First-principles data

Within DFT (r2SCAN), HgAgF₂ (No. 139) is found to have a net spin moment of 0.00 μ_B/atom.
Pd₂Nb₄Ca (No. 194) was studied in DFT (r2SCAN), where its net spin moment equals 0.00 μ_B/atom.
Within DFT (r2SCAN), V4CrRh (P-4m2) is found to have a net spin moment of 0.00 μ_B/atom.
Within DFT (r2SCAN), MoZn₄N₄ (No. 166) (remark: the magnetic order is undecided) is found to have a net spin moment of 0.09 μ_B/atom.
Ti₄Si (No. 129) was studied in DFT (r2SCAN) (remark: the magnetic order is undecided), where its net spin moment equals 0.10 μ_B/atom.
Within r²SCAN+U+rVV10, V₃O₇ (No. 11) (remark: the magnetic order is undecided) is found to have a net spin moment of 0.10 μ_B/atom.
Within DFT (r2SCAN), NbSi₂N₄ (No. 194) is found to have a net spin moment of 0.00 μ_B/atom.
NbSr (No. 57) was studied in DFT (r2SCAN) (remark: the magnetic order is undecided), where its net spin moment equals 0.01 μ_B/atom.
CaLiP (No. 6) was studied in LAK, where its net spin moment equals 0.00 μ_B/atom.
MgPdBi2 (P-3m1) was studied in r²SCAN+rVV10, where its net spin moment equals 0.00 μ_B/atom.
MoDy₂O₅ (No. 10) was studied in DFT (r2SCAN) (remark: 4f moments left out), where its net spin moment equals 0.00 μ_B/atom.
Within r²SCAN+U+rVV10, V2WO7 (P21) is found to have a net spin moment of 0.20 μ_B/atom.